Simulation summary

GdKS2 (11-20) (#166), 4.0 Å thick film
functional: HSE06
maximum site-projected spin moment: 6.881 Bohr magnetons

iron(II) pyrophosphate (#12)
functional: LDA
maximum site-projected spin moment: 3.727 Bohr magnetons

Np4SO3 (Pm-3m)
functional: PBEsol
maximum site-projected spin moment: 3.158 Bohr magnetons

CuSO4 (P21/m), sheet, 1 layer
functional: HISS
remark: not the ground state
maximum site-projected spin moment: 0.789 Bohr magnetons

WMnGa2O8 (1 0 0) (#65), 9.5 Å thick film
functional: EV93
maximum site-projected spin moment: 3.594 Bohr magnetons

inverse trirutile WCr2O6 (1 0 0), 9.1 Å thick film
functional: AM05
remark: not the ground state
maximum site-projected spin moment: 2.721 Bohr magnetons

CaMnOS (Cmc21), (100) surface, 3.7 Å film
functional: PBEsol
remark: not the ground state
maximum site-projected spin moment: 3.790 Bohr magnetons

PuNa3O4 (#69)
functional: TASK
maximum site-projected spin moment: 3.647 Bohr magnetons

vanadium ditelluride (#160), two-dimensional crystal, 1 monolayer
functional: HSE06+D3(BJ)
maximum site-projected spin moment: 1.479 Bohr magnetons

NiMnNa2O4 (#10)
functional: r2SCAN
maximum site-projected spin moment: 2.880 Bohr magnetons

Ag3MnS4 (1 0 0) (#121), 5.6 Å thick film
functional: LDA
maximum site-projected spin moment: 2.001 Bohr magnetons

alpha-TiCl3 (R-3)
functional: r2SCAN+rVV10
maximum site-projected spin moment: 0.891 Bohr magnetons

MnCd4S4Se (#82)
functional: HSE06
maximum site-projected spin moment: 4.491 Bohr magnetons

FeK3O2 (#92)
functional: r2SCAN
maximum site-projected spin moment: 2.574 Bohr magnetons

VTi2WO8 (1 0 0) (#65), 9.8 Å thick film
functional: HSE06
remark: not the ground state
maximum site-projected spin moment: 2.064 Bohr magnetons

HfMoSn2Se8 (C2/m), sheet, 1 layer
functional: HSE12s
remark: not the ground state
maximum site-projected spin moment: 1.619 Bohr magnetons